Calculated properties

VMo₃Se₈ in Imm2, no. 44 by rev-vdW-DF2 -> near-Fermi-level density of states (DOS, window half-width ≈ 0.4 eV) 0.364 states/eV per atom
CoCdSb2S2 in Pm by GGA-PBEsol (remark: doubtful: it includes the strain energy of another functional's geometry) -> E_f -0.25 eV per atom